Computed values

ZnNbZr6 (space group Fmmm, no. 69) by r²SCAN → B_0 100 GPa
GaFeMn2O6 (space group P1, no. 1) by r2SCAN+U → B_0 191 GPa
Ba2RhHfO6 (space group Fm-3m) by r²SCAN → B_0 174 GPa
Pd2MgY3 (space group P4/mmm, no. 123) by r²SCAN → B_0 61 GPa
Sn2Ga3RhScY2 (space group Amm2, no. 38) by r²SCAN → B_0 80 GPa
ErRe2 (space group P63/mmc) by r²SCAN → B_0 222 GPa
InY4Se3 (space group I4/mmm, no. 139) by r2SCAN+rVV10 → B_0 74 GPa
Pd2LaGe (space group Pnma, no. 62) by r²SCAN → B_0 108 GPa
lenaite (FeAgS2) by r²SCAN → B_0 66 GPa
Ba3Zn2Bi2Sb2 (space group C2/m) by r2SCAN+rVV10 → B_0 35 GPa
CoRh (space group P4/mmm) by r²SCAN → B_0 225 GPa
Al3Cu2 (space group P-3m1, no. 164) by r²SCAN → B_0 118 GPa
Ca6SnO8 (space group Fm-3m) by r²SCAN → B_0 108 GPa
RhLaSi (space group P213, no. 198) by r²SCAN → B_0 106 GPa
Pd2As2O7 (space group C2/m, no. 12) by r²SCAN → B_0 59 GPa
Ba3P2 (space group I-42d) by r2SCAN+rVV10 → B_0 31 GPa